DFT results

compound; space group; theory; remark; ΔEf [eV atom⁻¹]; experiment
Ga5AlSb6; Pm; PET-OMat-S (machine-learned potential); -; -0.14; -
Cr3InN; Pm-3m; DFT-PBEsol; -; -0.17; -
Li7AgO4; P-43m; MACE-MPA-0 (machine-learned potential); -; -1.59; -
K10N3Cl; P-6m2; DFT-PBEsol; -; 0.16; -
HfZr2VO8; I-42m; DFT-PBEsol; -; -3.26; -
SnPb3Se3Te; P4mm; DFT (LDA); doubtful: it includes the strain energy of another functional's geometry; -0.43; -
Sr2TiNbO6; P4/mmm; DFT-r2SCAN; -; -3.34; -
RhCoAl2; Fm-3m; SevenNet-0 (machine-learned potential); -; -0.86; -
NbSnS2Se2; P3m1; MACE-MPA-0 (machine-learned potential); doubtful: it includes the strain energy of another functional's geometry; -0.57; -
InAl2As3; Cm; DFT-PBEsol; -; -0.34; -
Pt4SiHf3; Pm; DFT-r2SCAN; -; -1.04; -
RuPtGeSi; P21; DFT-PBE; -; -0.39; -
Ge2SSe; P1; DFT-PBEsol; doubtful: it includes the strain energy of another functional's geometry; -0.26; -
LiNbO3 (lithium metaniobate); Cmcm; SevenNet-l3i5 (machine-learned potential); -; -2.37; LiNbO3 (R3c): formation enthalpy = -1338 kJ/mol
CuGaF4; R-3m; vdW-DF-cx; -; -1.95; -
Sn4S7Se; P3m1; PBE+D3(BJ); -; -0.50; -